First-principles data

crystal & space group & theory & atomic volume [Å³/atom] \\
\hline
CaCd2TeO6 & R3 & r2SCAN & 13.1 \\